DFT results

compound  space group  case  measured  theory  remark  surface formation energy [J/m^2]
B1 magnesium monoxide  -  (001)-oriented surface, film 8.4 angstroms in thickness  surface energy 1.15 J/m² (rock-salt, (001) face)  PBE  doubtful: it includes the strain energy of another functional's geometry  0.8
LaNi2SnSi  I4mm  (100) surface, 8.5 Å film  -  PBEsol  doubtful: it includes the strain energy of another functional's geometry  1.5
bcc indium metal  -  (110)-oriented surface, film 10.8 angstroms in thickness  In (I4/mmm): mean surface energy 0.674 J/m² (high temperature, near melting point)  PBE  -  0.3
Ag  Fm-3m  (111) surface, 11.7 Å film  Ag (Fm-3m): mean surface energy 1.12 J/m² (at the melting point)  CHGNet 0.3.0 (machine-learned potential)  -  0.5
cadmium germanium nitride  P3m1  (11-20)-oriented surface, film 6.6 angstroms in thickness  -  PET-OMAD-S (machine-learned potential)  -  0.7
GaAl2N3  P-3m1  (11-20)-oriented surface, film 5.8 angstroms in thickness  -  PBEsol+D3  doubtful: it includes the strain energy of another functional's geometry  3.2
KFe2As2  I4/mmm  (101)-oriented surface, film 3.6 angstroms in thickness  -  PBEsol  -  1.0
zirconium(IV) oxide  Pca2_1  (100)-oriented surface, film 10.5 angstroms in thickness  ZrO2 (monoclinic, P21/c): mean surface energy 1.9 J/m² (surface enthalpy, derived from calorimetric data)  LDA  doubtful: it includes the strain energy of another functional's geometry  1.7
Heusler TiFe2Sn  Fm-3m  (110) surface, 10.5 Å film  -  PBE  doubtful  2.0
HfZr2N3  Immm  (001)-oriented surface, film 19.3 angstroms in thickness  -  vdW-DF-cx  doubtful: it includes the strain energy of another functional's geometry  3.1
CuGaS2  P3m1  (11-20) surface, 3.8 Å film  -  PBE  -  0.2
MoP  P-6m2  (11-20) surface, 9.6 Å film  -  SevenNet-0 (machine-learned potential)  -  1.5
Ru  Fm-3m  (311) surface, 11.5 Å film  -  PBE  -  2.9
CdZnS2  P3m1  (11-20) surface, 7.9 Å film  -  PBE+D3(BJ)  doubtful: it includes the strain energy of another functional's geometry  0.5
In2GaN2As  Imm2  (010)-oriented surface, film 3.7 angstroms in thickness  -  PBEsol  -  0.6
TiTaSi4  C2/m  (100)-oriented surface, film 13.6 angstroms in thickness  -  PBEsol  -  1.7